At the rev-vdW-DF2//r2SCAN+rVV10 level, the reaction MoO2Cl2 → MoO2Cl* + Cl* at a full inhibitor layer of butylphosphonic acid (bound by BuPO3H2 → PC4H10O3* + ½ H2; 5.4 per nm²) on bare Co(0001) (1.47 nm² cell) (remark: not checked against measurements; the inhibitors move aside, over an unknown barrier) shows a reaction energy (from the separated reactants to the adsorbed products) of 1.82 eV.

According to transition-state theory on ωB97M-V//r2SCAN+rVV10, tetraisopropoxohafnium adsorbed on a full inhibitor layer of (dimethylamino)trimethylsilane (bound by SiMe3(NMe2) + H* → SiC3H9* + C2H7N; 2.5 per nm²), less one molecule per cell, on amorphous HfO2 surface with an OH density of 6.7 nm⁻² (slab cell with a surface area of 1.19 nm²) (remark: not checked against measurements; one patch of a glass that a learned potential made; with estimated vibrations) has a Arrhenius activation energy of molecular desorption (250 °C) of 1.27 eV, a log10 of the rate constant of molecular desorption in s⁻¹ (150 °C) of 4.7, a log10 of the rate constant of molecular desorption in s⁻¹ (250 °C) of 7.7 and a log10 of the rate constant of molecular desorption in s⁻¹ (350 °C) of 9.6.

At the transition-state theory on optB88-vdW//r2SCAN+rVV10 level, MoO2Br2 adsorbed on a full inhibitor layer of (dimethylamino)trimethylsilane (bound by SiMe3(NMe2) → SiC5H14N* + ½ H2; 2.0 per nm²), less one molecule per cell, on W (110), bare (lateral cell area 1.48 nm², under 10 Pa of gas) (remark: not checked against measurements; with estimated vibrations) shows a log10 of the equilibrium fractional coverage by the intact molecule, ignoring reactions (400 °C) of 0.0.

At the transition-state theory on r2SCAN+rVV10 level, the reaction [C6H6N]* + ZrCp(NMe2)3 → NMe2* + [C6H6N]Zr(C5H5)(NMe2)2* (ZrCp(NMe2)3 = (cyclopentadienyl)tris(dimethylamido)zirconium) at a full inhibitor layer of aniline (bound by aniline → C6H6N* + ½ H2; 4.5 per nm²), less one molecule per cell, on bare TiN(100) (1.78 nm² cell, gas at 10 Pa) (remark: not checked against measurements; a product has no bond to the surface, and might desorb; other bonds change too; with estimated vibrations) shows a log10 of the net rate per site in s⁻¹, ignoring competing reactions (150 °C) of -23.1, a log10 of the net rate per site in s⁻¹, ignoring competing reactions (250 °C) of -20.0 and a log10 of the net rate per site in s⁻¹, ignoring competing reactions (350 °C) of -17.9.

According to transition-state theory on HSE06-D3(BJ)//r2SCAN+rVV10, the reaction O-H* + HfCl4 → O-HfCl3* + HCl at a full inhibitor layer of ethanol (bound by EtOH + OH* → C2H5O* + H2O; 3.4 per nm²) on a-MoO3 with 4.1 OH/nm² (Mo native oxide model) (lateral cell area 1.46 nm², under 10 Pa of gas) (remark: not checked against measurements; from a constrained structure, not a true saddle; one patch of a glass that a learned potential made; with estimated vibrations) has a log10 of the rate constant of the reaction from the adsorbed state in s⁻¹ (250 °C) of 1.3.

According to transition-state theory on ωB97M-V//r2SCAN+rVV10, the reaction O-H* + Ru(EtCp)(dmpd) → O-Ru(dmpd)* + EtCpH (Ru(EtCp)(dmpd) = (2,4-dimethylpentadienyl)(ethylcyclopentadienyl)ruthenium) on OH- and NH-terminated β-Si3N4(0001) (6.0 OH/nm², 6.0 NH/nm²) (lateral cell area 1.50 nm², under 10 Pa of gas) (remark: r2SCAN+rVV10 missed its lab check on sticking probabilities; the slab has a lower form) has a log10 of the net rate per site in s⁻¹, ignoring competing reactions (150 °C) of -14.6, a log10 of the net rate per site in s⁻¹, ignoring competing reactions (250 °C) of -11.1, a log10 of the net rate per site in s⁻¹, ignoring competing reactions (350 °C) of -9.3 and a log10 of the net rate per site in s⁻¹, ignoring competing reactions (450 °C) of -8.1.

At the rev-vdW-DF2//r2SCAN+rVV10 level, (tert-butylimido)tris(dimethylamido)tantalum adsorbed on a full inhibitor layer of (dimethylamino)trimethylsilane (bound by SiMe3(NMe2) → SiC5H14N* + ½ H2; 2.0 per nm²), less one molecule per cell, on Mo (110), bare (slab cell with a surface area of 1.54 nm²) (remark: not checked against measurements) shows a molecular adsorption energy (negative if bound) of -2.24 eV.

At the HSE06-D3(BJ)//r2SCAN+rVV10 level, the reaction [C7H5O2]* + Ru(tmm)(CO)3 → [C7H5O2]Ru(tmm)(CO)2* + CO (Ru(tmm)(CO)3 = tricarbonyl(trimethylenemethane)ruthenium) at a full inhibitor layer of benzoic acid (bound by PhCOOH + OH* → C7H5O2* + H2O; 3.4 per nm²), less one molecule per cell, on amorphous SiO2 surface with an OH density of 4.1 nm⁻² (slab cell with a surface area of 1.45 nm²) (remark: not checked against measurements; one patch of a glass that a learned potential made; the slab has a lower form) shows a reaction energy (from the separated reactants to the adsorbed products) of 0.48 eV and a reaction energy (from the separated reactants to the separated products) of 0.63 eV.

According to HSE06-D3(BJ)//r2SCAN+rVV10, the reaction RuEt(CO)2* + H2 → RuH(CO)2* + C2H6 on amorphous Al2O3 with 7.2 OH per nm², carrying the product of O-H* + RuCpEt(CO)2 → O-RuEt(CO)2* + CpH (1.11 nm² cell) (remark: not checked against measurements; one patch of a glass that a learned potential made; the precursor's own reaction is doubtful; the slab has a lower form) has a reaction energy (from the separated reactants to the adsorbed products) of -0.70 eV, a reaction energy (from the separated reactants to the separated products) of -0.66 eV and a desorption energy of the gaseous product of 0.04 eV.

According to optB88-vdW//r2SCAN+rVV10, HfCl4 adsorbed on a full inhibitor layer of butanethiol (bound by BuSH → C4H9S* + ½ H2; 7.0 per nm²), less one molecule per cell, on Rh (111), bare (slab cell with a surface area of 0.99 nm²) (remark: not checked against measurements; its electronic state is in doubt; r2SCAN+rVV10's magnetism here may be an artefact; the reference layer relaxed to a lower form) has a molecular adsorption energy (negative if bound) of -0.52 eV.

According to r2SCAN+rVV10, the reaction Ru(EtCp)(dmpd) → C14H19Ru* + H* (by C-H scission, on the surface's metal atoms; Ru(EtCp)(dmpd) = (2,4-dimethylpentadienyl)(ethylcyclopentadienyl)ruthenium) on clean c-TaN(100), distorted (slab cell with a surface area of 1.54 nm²) (remark: not checked against measurements; its electronic state is in doubt; other bonds change too; the ideal slab's distortion is peculiar to this cell) has a reaction energy (from the separated reactants to the adsorbed products) of -2.80 eV.

At the transition-state theory on optB88-vdW//r2SCAN+rVV10 level, tetrakis(dimethylamido)hafnium adsorbed on a full inhibitor layer of phenol (bound by phenol → C6H5O* + ½ H2; 2.5 per nm²) on Ru (0001), bare (lateral cell area 1.57 nm², under 10 Pa of gas) (remark: not checked against measurements; with estimated vibrations) shows a log10 of the equilibrium fractional coverage by the intact molecule, ignoring reactions (250 °C) of -6.2.

At the transition-state theory on rev-vdW-DF2//r2SCAN+rVV10 (no better than guessing on published processes) level, the initial uptake of tricarbonyl(2,3-dimethylbutadiene)ruthenium with no inhibitor on Si(100)-(2×1), with one NH2 and one H on each dimer, and every NH2 on the same side of the row versus methylated amorphous SiO2 (a model of SiOCH), with 2.8 Si-CH3 and 1.4 OH per nm² (P_prec = 10 Pa) (remark: this method missed its lab check on sticking probabilities; first steps on ideal surfaces, not a film's selectivity; one patch of a glass that a learned potential made; the limits are for a further step that takes 1 s or no time; the slab may have a lower form; this approach missed its lab check on selectivity; uptake on SiOCH may be too low) shows a lower limit of log10 of the uptake rate on nitrided Si over that on SiOCH (250 °C) of -3.2, a lower limit of log10 of the uptake rate on nitrided Si over that on SiOCH (350 °C) of -2.4, a upper limit of log10 of the uptake rate on nitrided Si over that on SiOCH (250 °C) of -0.7 and a upper limit of log10 of the uptake rate on nitrided Si over that on SiOCH (350 °C) of 0.1.

According to transition-state theory on rev-vdW-DF2//r2SCAN+rVV10, the reaction MoOCl3* + H2 → MoHOCl2* + HCl on AlN(0001) with θ(NH2) = 0.75 and θ(NH3) = 0.25 on top-layer Al, holding the chemisorbed fragment from N-H* + MoOCl4 → N-MoOCl3* + HCl (lateral cell area 1.00 nm², under 10 Pa of gas) (remark: not checked against measurements; the polar slab has an unscreened field; the precursor's own reaction is doubtful) has a log10 of the reverse rate constant in s⁻¹ (250 °C) of 8.9, a Arrhenius activation energy of desorption of the gaseous product (250 °C) of 0.36 eV, a log10 of the rate constant of desorption of the gaseous product in s⁻¹ (250 °C) of 11.6 and a log10 of the reaction probability per collision (250 °C) of -10.7.

According to transition-state theory on r2SCAN+rVV10, the reaction Mo(CO)3(cht·H)* + H2 → MoH(CO)3(cht·H)* + H* (with that H on an atom that held the fragment) on amorphous TiO2 with 4.1 OH per nm², carrying the product of O-H* + Mo(cht)(CO)3 → O-Mo(CO)3(cht·H)* (1.46 nm² cell, gas at 10 Pa) (remark: not checked against measurements; a higher saddle may lie on the way; one patch of a glass that a learned potential made; with estimated vibrations) has a Arrhenius activation energy of the reaction from the adsorbed state (250 °C) of 0.99 eV, a log10 of the prefactor of the reaction from the adsorbed state in s⁻¹ (250 °C) of 17.2, a log10 of the rate constant of the reaction from the adsorbed state in s⁻¹ (250 °C) of 7.6, a log10 of the reverse rate constant in s⁻¹ (250 °C) of 5.2 and a log10 of the forward rate per site in s⁻¹, ignoring the reverse reaction (250 °C) of -1.0.

According to HSE06-D3(BJ)//r2SCAN+rVV10, the reaction MoOCl4 → MoOCl4 (which only trades Cl with the surface, and is left with no bond to it) on Cl-terminated Si(100)-(2×1), one Cl per surface dimer atom (slab cell with a surface area of 1.18 nm²) (remark: not checked against measurements; a product has no bond to the surface, and might desorb) has a reaction energy (from the separated reactants to the adsorbed products) of -0.40 eV.